formula; space group; functional; result
SnInBiO₆; P4₂nm; r²SCAN; "energy above hull 26 meV/atom; cohesive energy 4.27 eV/atom; density 7.70 g/cm³; formation energy with spin-orbit coupling -1.434 eV/atom"
Ga₂SrI₈; C2/m; r2SCAN+rVV10; computed least direct gap with spin-orbit coupling 2.42 eV
MnCaBaS₃; Cmcm; r2SCAN+rVV10; "gap slope with pressure -35.3 meV/GPa; computed gap slope with log volume 1.51 eV; computed least direct gap slope with log volume 1.51 eV; log moment slope with log volume 0.08; hydrostatic bulk modulus 42.8 GPa"
Bi₄HfSc₃; Cmmm; r2SCAN+rVV10; "mean Bader basin volume (Sc) 12.7 Å³; mean Bader basin volume (Hf) 17.1 Å³; mean Bader basin volume (Bi) 39.1 Å³"
HfTi3P2; I4mm; r²SCAN; computed band gap 0.00 eV
YCaRbCl₆; P3̄1c; r2SCAN+rVV10 shifted to the HSE06 gap; "onset of direct absorption at 1 per μm 6.89 eV; computed onset above band gap 0.03 eV; onset of direct absorption at 10 per μm 6.99 eV; direct absorption at 589 nm 0.00 per μm; efficiency of an ideal solar cell 0.5 μm thick by direct absorption 0.0 %"
C₂₆H₂₂CuN₈O₁₂; P1̄; r2SCAN+rVV10; "electrons per atom (filled shells, Cu 3d) 9.3; band centre from the valence band top (filled shells, Cu 3d) -2.13 eV; electrons per atom (filled shells, C 2p) 2.5; band centre from the valence band top (filled shells, C 2p) -5.90 eV; electrons per atom (filled shells, O 2p) 4.7; band centre from the valence band top (filled shells, O 2p) -4.71 eV"
Ni₂W; Immm; r²SCAN; "unscreened plasma energy of free electrons 5.32 eV; least unscreened plasma energy over polarisations 3.68 eV; lowest plasmon 17.18 eV; sunlight absorbed by an opaque piece 39 %; daylight through a 10 nm film 14 %; width of hyperbolic range 0.05 eV"
BaZnMnTe3; Cmcm; r2SCAN+rVV10; "bulk over shear modulus 1.99; longitudinal sound speed 3.21 km/s; transverse sound speed 1.76 km/s; mean sound speed 1.96 km/s; Debye temperature 188 K; minimum lattice thermal conductivity 0.39 W/(m K)"
Fe₂Ho₂Si₂C; C2/m; r²SCAN; "electrons per atom (filled shells, Ho 5d) 2.2; electrons per atom (filled shells, Fe 3d) 6.9; band centre from the Fermi level (filled shells, Fe 3d) -2.37 eV; electrons per atom (filled shells, Si 3p) 3.0; band centre from the Fermi level (filled shells, Si 3p) -3.21 eV; electrons per atom (filled shells, C 2p) 3.2"
Sc₂Te₅O₁₃; P1̄; r2SCAN+rVV10; "electron density of states mass 1.7 m_e; effective density of conduction states at 300 K 5.7e+19 per cm³; distance to the next conduction band 0.18 eV; hole mass 2.4 m_e; hole density of states mass 4.0 m_e; effective density of valence states at 300 K 2e+20 per cm³"
Np₂ScBa₃O₉; Cm; r2SCAN+U; "mean Bader charge (Ba) 1.59 e; mean Bader charge (Sc) 2.10 e; mean Bader charge (Np) 2.54 e; mean Bader charge (O) -1.33 e"
PdTa₂Se₂S₄; C2/m; r2SCAN+rVV10; "interband ε2 (3 eV) 13; interband ε2 (5 eV) 9.6"
Ga₂CoCa; Cmcm; r²SCAN; "electrons per atom (filled shells, Co 3d) 8.0; band centre from the Fermi level (filled shells, Co 3d) -1.48 eV; electrons per atom (filled shells, Ga 4s) 1.2; band centre from the Fermi level (filled shells, Ga 4s) -6.46 eV; electrons per atom (filled shells, Ga 4p) 2.5; band centre from the Fermi level (filled shells, Ga 4p) -2.89 eV"
Pd₆BaSb₄; P6̄m2; r²SCAN; "colour CIELAB (L*) 74; colour CIELAB (a*) 5; colour CIELAB (b*) 7; colour CIELAB (C*) 9"
UBa₂Rb₃Se₆; C2/m; r2SCAN+rVV10; "electron mass (along b) 3.7 m_e; electron mass (at 3° from a) 10 m_e; electron mass (at 3° from the normal to the ab plane) 12 m_e"